According to WC, Sr2PtCuAs2 in No. 187 has a formation enthalpy of -0.9 eV per atom.
According to DFT-PBEsol, BaSr3Zn2 in No. 99 has an elastic stiffness c33 of 30.86 GPa, an elastic stiffness c44 of 12.61 GPa, a direction-averaged Drude plasma frequency of 3.286 eV, a Drude plasma frequency for light polarized in the basal plane of 3.541 eV, a Drude plasma frequency for light polarized along c of 2.705 eV and an orientation-averaged ρλ product of 20.19 10⁻¹⁶ Ω m².
According to DFT-r2SCAN, Ge2Sn5Si in No. 35 (-3% (001) biaxial strain) has a maximum distance from Si to its first-shell neighbors of 2.612 Å and an out-of-plane strain ε⊥ for the (001) orientation of 2.688 %.
At the BLYP level, SbB3N4 in No. 115 shows a DOS within ~0.2 eV of EF of 0.173 states/eV per atom.
According to DFT-PBEsol, Zr2AuAg in No. 139 (lattice parameters set to Zr2AuZn values) has an average nearest-neighbour interatomic distance of 2.948 Å and a mean Ag-site bond distance (CN = 12) of 2.958 Å.
At the HISS+SOC level, Rb2AuH5 in No. 107 (+3.6% (001) biaxial strain) shows a computed Eg^dir of 2.951 eV, an E_strain of 3.496 meV/atom and an average of the two in-plane principal stresses (tension taken as positive) of 0.763 GPa.
At the AM05 level, La3Al4Ge2 in No. 189 shows a cell volume per atom of 22 Å³ per atom.
According to DFT-PBEsol, KBiO2 in No. 15 (ε_biax = +3% in the (010) plane, all other strains zero) (remark: without LO-TO splitting) has an ω_max(Γ) of 511 1/cm.